Calculated properties

formula  symmetry  case  method  result
Cu (copper)  Fm-3m  freestanding 4.95-nm-thick (111)-oriented thin film, thickness 24 ML, temperature 300 K, current direction [10-1], resolved by atomic-sphere weights  r2SCAN  ballistic conductance projected onto layer 7 from the top, normalized to the total 4.2 %; ballistic conductance projected onto layer 8 from the top, normalized to the total 4.2 %; ballistic conductance projected onto layer 9 from the top, normalized to the total 4.2 %; ballistic conductance projected onto layer 10 from the top, normalized to the total 4.2 %; ballistic conductance projected onto layer 11 from the top, normalized to the total 4.2 %; ballistic conductance projected onto layer 12 from the top, normalized to the total 4.2 %
Al  Fm-3m  free-standing 1.58 nm diameter [111] nanowire, 85 atoms per repeat, 300 K, current along the wire, by projection on atomic spheres  r2SCAN  relative contribution of under-coordinated atoms to the ballistic conductance 63.0 %
Ta (tantalum)  Im-3m  freestanding 1.16-nm-thick (100)-oriented thin film, thickness 7 ML, temperature 300 K, current direction [001], resolved by atomic-sphere weights  r2SCAN  ballistic conductance projected onto layer 1 from the top, normalized to the total 13.6 %; ballistic conductance projected onto layer 2 from the top, normalized to the total 12.1 %; ballistic conductance projected onto layer 3 from the top, normalized to the total 14.1 %; ballistic conductance projected onto layer 4 from the top, normalized to the total 20.3 %
CoSi2 (cobalt disilicide)  Fm-3m  freestanding 1.23-nm-thick (111)-oriented thin film, 12 atomic layers thick, terminated on each side by Si 0.77 Å above the next Co plane before relaxation, ordered top-side H adsorption at 8.2×10¹⁴ atoms/cm², [10-1] transport at 300 K, resolved by projection onto atom-centered spheres  r2SCAN  proportion of the total ballistic conductance G_bal in atomic plane 6 from the top (a plane of silicon) 2.5 %; proportion of the total ballistic conductance G_bal in atomic plane 7 from the top (a plane of silicon) 2.6 %; proportion of the total ballistic conductance G_bal in atomic plane 8 from the top (a plane of cobalt) 21.1 %; proportion of the total ballistic conductance G_bal in atomic plane 9 from the top (a plane of silicon) 2.8 %; proportion of the total ballistic conductance G_bal in atomic plane 10 from the top (a plane of silicon) 3.7 %; proportion of the total ballistic conductance G_bal in atomic plane 11 from the top (a plane of cobalt) 26.9 %